AuAgPd2In2 [P3m1, #156], +2% isotropic strain within the (0001) plane; DFT (r2SCAN); length of lattice vector a: 4.695 Å; lattice constant c: 5.646 Å; mass density: 11.51 g/cc; average nearest-neighbor distance: 2.797 Å; shortest bond length from Pd to its first coordination sphere: 2.788 Å; longest Pd–X distance (X = first-shell neighbor): 3.397 Å
Sr3As2 [Fdd2]; HISS; theoretical band gap: 1.69 eV
AgCd2AlSe4 [Cm, #8]; hybrid DFT (HSE06); heat of formation: -0.71 eV/atom
InLuGe2O7 [C2/m]; DFT (r2SCAN); harmonic mean of the directional hole effective masses: 2.871 m_e; median optical transition energy E_med: 10.31 eV
Mn2CoSi3 [Cmmm], +4.5% uniaxial strain along [100], other dimensions held; PBEsol+DMFT; maximum dynamically screened moment of a d shell in the paramagnetic state: 1.629 Bohr magnetons; max. d-shell μ_inst: 2.393 Bohr magnetons
Mn2IrCo2PdGa2 [P-4m2, #115]; SevenNet-l3i5 (machine-learned potential); single-crystal elastic constant C44: 63.99 GPa; VRH Poisson's ratio: 0.441; longitudinal sound velocity v_l (polycrystalline): 4.527 km s⁻¹; transverse acoustic velocity v_T in polycrystalline form: 1.467 km s⁻¹; Θ_D (elastic): 209.9 K
In4Ga4Se7Te [P3m1, #156]; rev-vdW-DF2; mean atomic volume: 28.1 Å³ per atom
Ti5Pt3Ni2Ge5 [C2]; DFT (r2SCAN); mean atomic volume: 16.5 Å³ per atom
Zn2LaAuTe4 [P2/m, #10]; hybrid DFT (HSE06) (remark: doubtful: it includes the strain energy of another functional's geometry); heat of formation: -0.61 eV/atom
VHfS4 [I-4, #82], opposite spins on successive (001) layers; DFT-PBEsol; net magnetic moment μ: 0.00 μ_B/atom
WV2C [Cmcm, #63], ε = +3% along [100], all other strain components zero; DFT-PBEsol; density of states N(E) averaged over approximately E_F ± 0.2 eV: 0.495 states/eV per atom; ΔE vs. the undeformed cell: 14.55 meV/atom; σ_uniaxial (tensile > 0): 14.00 GPa
CuGeF4 [C2/c, #15], under 9 GPa; DFT (r2SCAN); longest F–X distance (X = first-shell neighbor): 2.191 Å; relative volume change: -13.88 %
Ta2VFe3 [P63/mmc, #194]; MACE-MPA-0 (machine-learned potential) (remark: without LO-TO splitting); maximum zone-center phonon frequency (no LO-TO splitting): 279 1/cm
Co2O [Pnnm]; AM05; density of states N(E) averaged over approximately E_F ± 0.4 eV: 1.155 states/eV per atom; spin polarization near the Fermi level: -79.54 %; largest local magnetic moment (spin contribution): 1.907 Bohr magnetons
PtCu5Co4 [P3m1]; EAM (force field) (remark: without LO-TO splitting); maximum zone-center phonon frequency (no LO-TO splitting): 302 1/cm
cadmium metastannate [R-3c, #167], +2% isotropic strain within the (0001) plane; SevenNet-0+D3(BJ) (machine-learned potential); mean atomic volume: 12.9 Å³ per atom
alpha-PbO [P4/nmm]; vdW-DF3-opt2; theoretical band gap: 1.24 eV; vs experiment: band gap 1.92 eV (α-PbO litharge, tetragonal)
SrHfTeO6 [P312, #149]; DFT-PBEsol; G_VRH: 44.22 GPa; polycrystalline Young's modulus (Hill): 114.8 GPa; single-crystal elastic constant C11: 217.8 GPa; single-crystal elastic constant C12: 109.8 GPa; single-crystal elastic constant C13: 52.02 GPa
AgZn4As3 [R-3m, #166]; PET-OMAD-S (machine-learned potential); heat of formation: 0.00 eV/atom
Cu6PbWS8 [F-43m]; PBEsol+U; mean atomic volume: 19.8 Å³ per atom
Fe2Ir4GaAl [P4/mmm]; MACE-MPA-0 (machine-learned potential); minimum optical phonon frequency ω_min at the Γ point (imaginary modes negative): 66.16 1/cm
Pd4Te3SeI8 [Cm, #8]; rev-vdW-DF2; mean atomic volume: 30.1 Å³ per atom
LiHf2Cl6 [P-31m, #162]; PET-OMat-S (machine-learned potential); heat of formation: -1.70 eV/atom
Sc2SbSe [R-3m, #166]; hybrid DFT (HSE06) (remark: without LO-TO splitting); maximum zone-center phonon frequency (no LO-TO splitting): 237 1/cm